Calculated properties

Task: estimate the r2SCAN result for hexagonal K₃Nb₈O₂₁ (P6₃/mcm, no. 193).
Answer: density 4.52 g/cm³, energy above competing phases -5 meV/atom, cohesive energy 6.39 eV/atom and states at Fermi level 0.18 per eV per atom

Task: estimate the r2SCAN result for the (111) facet of orthorhombic Mg₃Ni₂Tb₂ (Cmmm, no. 65) (NSP calculation).
Answer: work function 3.6 eV

Q: What does r2SCAN give for CaAl2Si6O16 (P1)?
A: The static dielectric constant is 5.

Task: estimate the r2SCAN result for tetragonal AlIr₂Ti (I4/mmm, no. 139).
Answer: formation energy -1.0 eV per atom

Q: What does r2SCAN give for benitoite-type barium zirconium silicate (remark: without LO-TO splitting)?
A: The highest zone-center phonon is 1120 cm⁻¹.

Q: What does r2SCAN give for K2MnTe2 (Ibam)?
A: The largest atomic moment is 4.30 μB, the magnetisation is 0.00 T and the lead of parallel spins over the best other order is -123 meV per magnetic atom.

Task: estimate the PBE0 result for RhBO3 (R-3c).
Answer: electronic permittivity 5.17, lowest optical vibration at Γ 287 cm⁻¹ and highest vibration at Γ, with the longitudinal shift 1386 cm⁻¹

Q: What does r2SCAN give for the (011) facet of orthorhombic Ag₂BaS₄Si (I222, no. 23)?
A: The surface energy is 0.5 J/m².

Task: estimate the r2SCAN result for the (201) facet of monoclinic C₄HfZr₄ (C2/m, no. 12).
Answer: work function 3.2 eV

Task: estimate the r2SCAN result for cubic AlCrFe₂ (Fm-3m, no. 225).
Answer: shear modulus 82 GPa and Young's modulus 205 GPa

Q: What does r2SCAN+rVV10 give for tetragonal Se₄TeZn₅ (I-4m2, no. 119)?
A: The magnetic moment is 0.0 μB per atom.

Task: estimate the r2SCAN result for the (113) facet of orthorhombic Ga₃Hf₂Sc (Amm2, no. 38).
Answer: surface energy 1.6 J/m²

Q: What does HSE06 give for orthorhombic BaCuS₃Y (Cmcm, no. 63)?
A: The calculated band gap is 2.1 eV.

Q: What does r2SCAN+rVV10 give for rhombohedral MoRu₃Y₂ (R-3m, no. 166) (remark: the magnetic order is undecided)?
A: The largest atomic moment is 0.30 μB, the magnetisation is 0.08 T, the size of the spin polarisation at Fermi level is 8 % and the lead of parallel spins over the best other order is 0.0 meV per magnetic atom.

Q: What does Boltzmann equation in the hybrid HSE06, with Be's mass set to 24.3 give for zincblende beryllium telluride (temperature: 300, mass of: Be, mass: 24.3)?
A: The mean lattice thermal conductivity at 300 K by the Boltzmann equation in HSE06, with one element's mass changed is 86.46 W/(m K), the lattice thermal conductivity in its best direction at 300 K by the Boltzmann equation in HSE06, with one element's mass changed is 86.46 W/(m K), the lattice thermal conductivity in its worst direction at 300 K by the Boltzmann equation in HSE06, with one element's mass changed is 86.46 W/(m K), the ratio of the best direction's lattice thermal conductivity to the worst's at 300 K by the Boltzmann equation in HSE06, with one element's mass changed is 1.00, the mean lattice thermal conductivity with one isotope of each element at 300 K by the Boltzmann equation in HSE06, with one element's mass changed is 144.20 W/(m K) and the mean width of the phonons, as a share of their frequency, at 300 K by the Boltzmann equation in HSE06, with one element's mass changed is 0.20 %.

Task: estimate the r2SCAN result for hexagonal CSeY₂ (P6₃/mmc, no. 194) (temperature: 300).
Answer: lattice thermal conductivity along c at 300 K by the Boltzmann equation in r2SCAN 7.99 W/(m K) and rise in the lattice thermal conductivity in r2SCAN at 300 K with one isotope of each element 4.0 %